| Formula | Space group | System | Functional | Remark | Result |
|---|---|---|---|---|---|
| Gd3RuO7 | Cmc21 | - | HSE06 | - | theoretical electronic band gap 2.16 eV |
| NaC4O3N2H4Br | C2/c | - | r2SCAN | - | crystallographic density Dx 2.18 g/cm3; ΔE vs. competing phases 85 meV per atom; atomization energy per atom 4.76 eV per atom |
| Y4BiO4I | Cmmm | - | r2SCAN | - | r2SCAN high-frequency relative permittivity 7.36 |
| Ir2OsO6 | P4_2/mnm | - | r2SCAN | - | bulk modulus K 300 GPa |
| RbGdCdSe3 | Cmcm | - | HSE06 | - | theoretical electronic band gap 3.00 eV |
| Ba2Fe6O11 | P-6 | - | r2SCAN+U | - | total magnetic moment per atom 0.00 μB per atom |
| HgZn2Se2I2 | Fmm2 | - | r2SCAN | - | crystallographic density Dx 5.71 g/cm3; atomization energy per atom 2.15 eV per atom |
| Zr2As2Te | Pnma | - | r2SCAN+rVV10 | - | crystallographic density Dx 6.95 g/cm3; ΔE vs. competing phases 106 meV per atom; atomization energy per atom 5.18 eV per atom; density of states at the Fermi level 0.12 per eV per atom |
| Y4GaN5 | P2/m | - | r2SCAN | - | atomic volume 14.2 Å^3/atom |
| MgNiGe3As4 | P1 | - | r2SCAN+rVV10 | - | ΔEf -0.12 eV per atom |
| YPtTiTe5 | P-1 | - | r2SCAN+rVV10 | the magnetic order is undecided | largest atomic magnetic moment 0.69 Bohr magnetons; μ_0M_s 0.02 T; modulus of the electron spin polarization P(EF) 2 %; energy gain of the FM state over the most stable alternative spin configuration -21 meV per magnetic atom |
| SnVO2 | Cmcm | - | r2SCAN+U+rVV10 | - | theoretical electronic band gap 0.00 eV |
| AlTa3N6 | P2_1/m | - | r2SCAN | - | atomic volume 9.8 Å^3/atom |
| K4NbB3N6 | Im-3m | (211) face | r2SCAN | - | ionization energy 3.04 eV |
| CaY2Ag2O5 | P2_1/c | - | r2SCAN | - | theoretical electronic band gap 2.98 eV |
| La3FeTl | P6_3/mmc | double counting: fixed, bands: r2scan, kelvin: 600 | r2SCAN+DMFT at 600 K with a fixed double counting | - | minimum of the magnetic-ion character at the VBM and at the CBM (DMFT, 0 if gapless or if the gap is set by a wide band) 0.00 % |